Calculated properties

Calculations on NbV3O8 (space group P2/m) with r²SCAN+U (remark: the magnetic order is undecided) yield a magnetic moment of 0.33 μB per atom.
Calculations on rhombohedral Al4C3 (space group R-3m) with r²SCAN+rVV10 yield a magnetic moment of 0.00 μB per atom.
Calculations on cubic W2ZrO8 (space group P213) with r²SCAN+rVV10 yield a magnetic moment of 0.00 μB per atom.
Calculations on HfZnO3 (space group R3c) with r2SCAN yield a magnetic moment of 0.00 μB per atom.
Calculations on Gd5Pd2Sb (space group I4/mcm) with r2SCAN yield a magnetic moment of 4.92 μB per atom.
With HSE06, we obtain for Cr4Sn3Ru(PO4)8 (space group Cm) (remark: the magnetic order is undecided) a magnetic moment of 0.29 μB per atom.
With r2SCAN, we obtain for CuPtTmSi2 (space group P4/nmm) (remark: 4f moments left out) a magnetic moment of 0.00 μB per atom.
Calculations on SbSi31O64 (space group C2) with r2SCAN (remark: the magnetic order is undecided) yield a magnetic moment of 0.01 μB per atom.
With r2SCAN, we obtain for MoScSr2O6 (space group P21/c) a magnetic moment of 0.10 μB per atom.
Calculations on Fe9Lu2Er (space group R-3m) with r2SCAN (remark: 4f moments left out) yield a magnetic moment of 1.62 μB per atom.
Calculations on WO2F2 (space group Pmc21) with r²SCAN+rVV10 yield a magnetic moment of 0.00 μB per atom.
With r2SCAN, we obtain for Pd2NiAgO6 (space group C2/m) a magnetic moment of 0.00 μB per atom.
With r2SCAN, we obtain for Co6Si2B (space group P-62m) a magnetic moment of 0.00 μB per atom.
With r2SCAN, we obtain for ZnPdDy (space group P-62m) (remark: 4f moments left out) a magnetic moment of 0.00 μB per atom.
With MS2, we obtain for Pt10Zr7 (space group Cmce) a magnetic moment of 0.00 μB per atom.
With r2SCAN, we obtain for Al2Zr3N (space group P4132) (remark: the magnetic order is undecided) a magnetic moment of 0.09 μB per atom.